First-principles data

tetragonal In4AuCs (space group No. 129); r2SCAN+rVV10; formation energy from the elements -0.25 eV atom⁻¹
hexagonal WTa2S6 (space group No. 193); GGA-PBEsol; formation energy from the elements -1.04 eV atom⁻¹
Ni2Ge (space group Pnma), (100) surface, no spin; r²SCAN; E_surf 1.37 J/m²
tetragonal FeMnCo2S4 (space group No. 82); r²SCAN; formation energy from the elements -0.65 eV atom⁻¹
trigonal In4Ra3Se5 (space group No. 164); r2SCAN+rVV10; shear modulus G 18 GPa; Young's modulus E 45 GPa
SrB5C2N3 (space group Cmcm), neutral N vacancy, N-rich; r²SCAN; ΔE_f 6.19 eV
triclinic V7TaLu3SiO24 (space group No. 1); HSE; formation energy from the elements -2.85 eV atom⁻¹
tetragonal Nb2Sn2O7 (space group No. 122); HSE; calculated minimum vertical gap between the valence and conduction bands 1.23 eV
tetragonal Os3YNaSi3 (space group No. 129); r²SCAN; mean atomic volume 17.8 A^3/atom
TlNbO3 (space group Fd-3m); GGA-PBEsol; magnetic moment 0.00 μ_B/atom
ScAlTeO6 (space group P42nm); r2SCAN+rVV10; effective mass of electrons 0.66 m_0
tetragonal WCu2Te4 (space group No. 121); r2SCAN+rVV10; mean atomic volume 27.8 A^3/atom